DFT results

At the PBEsol+D3(BJ) level, tetragonal Zn₂PBr (I4̄2d) shows a formation energy of -0.44 eV/atom.

According to r2SCAN, orthorhombic SrCaMg₄As₂P₂ (Cmmm) has a formation energy of -0.96 eV/atom.

At the r2SCAN+D3(BJ) level, monoclinic ordered MoSe₁.₆Te₀.₄ (Cm) shows a formation energy of -0.65 eV/atom.

According to r2SCAN+rVV10, orthorhombic La₆PtZn₅ (Cmmm) (remark: doubtful: it includes the strain energy of another functional's geometry) has a formation energy of -0.46 eV/atom.

According to r2SCAN, cubic ordered SnTe₀.₂₅Se₀.₇₅ (Pm3̄m) has a formation energy of -0.34 eV/atom.

According to HSE06, SrAl2Ge2O8 (P-3) has a formation energy of -2.55 eV/atom.

At the PBEsol level, Mg2GeO4 (Fd-3m) shows a formation energy of -2.42 eV/atom.

At the r2SCAN+rVV10 level, tetragonal Rh₄Ag₅ (I4/mmm) (remark: doubtful: it includes the strain energy of another functional's geometry) shows a formation energy of 0.28 eV/atom.